r²SCAN+rVV10 with PBEsol's Born charges and ε∞ predicts that rock-salt MgO:Zr with 2 Zr substituting for Mg and 2 Mg vacancies, 16 formula units (most stable configuration found, fully relaxed (zero stress), space group C2/m, a ≤ b ≤ c in pseudocubic setting, single domain, clamped, 0 K) (remark: this method missed its lab check; r2SCAN+rVV10 misses the rise in permittivity seen in real (Be,Mg)O films) has a minimum principal static relative permittivity of 10.0, a middle principal value of the diagonalised static permittivity tensor of 13.4 and a static dielectric constant εs (largest principal component) of 14.9.
LDA predicts that a Ruddlesden-Popper Sr4Ti3O10 supercell (2 f.u.) containing 1 La and 1 Na on the Sr sublattice (lowest-energy arrangement found, stress-free, space group P1, axes of the ideal Ruddlesden-Popper cell with a ≤ b, single domain at 0 K, clamped strain) (remark: the same calculation in r2SCAN+rVV10 missed its lab check; the Ruddlesden-Popper cell can't hold tilts that may lower it; the cell is polar, so this may be a frozen ferroelectric's response) has a minimum principal static relative permittivity of 26.0, a middle principal value of the diagonalised static permittivity tensor of 108 and a static dielectric constant εs (largest principal component) of 130.
r²SCAN+rVV10 with PBEsol's Born charges and ε∞ predicts that rutile TiO2 with 2 Al for Ti and 1 Mo for Ti in 16 formula units (lowest arrangement found, stress-free, space group Cm, the ideal rutile cell's axes a ≤ b, single domain at 0 K and fixed strain) (remark: this method missed its lab check; functionals disagree on whether it's polar; the cell is polar, so this may be a frozen ferroelectric's response; undoped rutile TiO2 comes out much too soft) has a minimum principal static relative permittivity of 181, a middle principal value of the diagonalised static permittivity tensor of 204 and a static dielectric constant εs (largest principal component) of 219.
PBEsol gives Ruddlesden-Popper Sr5Ti4O13 with 1 Hf for Ti in 2 formula units (stress-free, space group P1, the ideal Ruddlesden-Popper cell's axes a ≤ b, single domain at 0 K and fixed strain) (remark: the same calculation in r2SCAN+rVV10 missed its lab check; a very soft mode makes the permittivity uncertain along one axis; functionals disagree on whether it's polar; the cell is polar, so this may be a frozen ferroelectric's response) a minimum principal static relative permittivity of 57.8, a middle principal value of the diagonalised static permittivity tensor of 282 and a static dielectric constant εs (largest principal component) of 390.
LDA predicts that rock-salt MgO with 8 Be for Mg in 16 formula units (one quasi-random cell, stress-free, space group P1, pseudocubic axes a ≤ b ≤ c, single domain at 0 K and fixed strain) (remark: the same calculation in r2SCAN+rVV10 missed its lab check; the rock-salt cell is probably only metastable; the rock-salt cell is far from its ideal form; r2SCAN+rVV10 misses the rise in permittivity seen in real (Be,Mg)O films) has a minimum principal static relative permittivity of 8.02, a middle principal value of the diagonalised static permittivity tensor of 9.04 and a static dielectric constant εs (largest principal component) of 10.2.
r²SCAN+rVV10 with PBEsol's Born charges and ε∞ gives rutile-type TiO2 with 2 In and 1 W substituted on the Ti sublattice per 16-formula-unit cell (most stable configuration found, fully relaxed cell, P1 symmetry, parent rutile axes a ≤ b, monodomain response at 0 K and fixed strain) (remark: this method missed its lab check; the rutile cell can't hold a distortion that may lower it; undoped rutile TiO2 comes out much too soft) a minimum principal static relative permittivity of 58.6, a middle principal value of the diagonalised static permittivity tensor of 133 and a static dielectric constant εs (largest principal component) of 208.
r²SCAN+rVV10 with PBEsol's Born charges and ε∞ gives perovskite SrZrO3:Hf (2 Hf_Zr per 8 f.u.) (single SQS cell clamped at its stress-free shape and volume, P21/m space group, pseudocubic setting with a ≤ b ≤ c, one domain, T = 0 K) (remark: this method missed its lab check) a minimum principal static relative permittivity of 29.9, a middle principal value of the diagonalised static permittivity tensor of 33.7 and a static dielectric constant εs (largest principal component) of 34.0.
r²SCAN+rVV10 with PBEsol's Born charges and ε∞ gives TiO2:Bi,F (rutile, 1 Bi_Ti + 1 F_O in 16 f.u.) (most stable configuration found, relaxed to zero stress, Fmm2, undistorted rutile axes a ≤ b, single-domain at 0 K, fixed strain) (remark: this method missed its lab check; the rutile cell can't hold a distortion that may lower it; a very soft mode makes the permittivity uncertain along one axis; functionals disagree on whether it's polar; the cell is polar, so this may be a frozen ferroelectric's response; undoped rutile TiO2 comes out much too soft) a minimum principal static relative permittivity of 39.8, a middle principal value of the diagonalised static permittivity tensor of 421 and a static dielectric constant εs (largest principal component) of 475.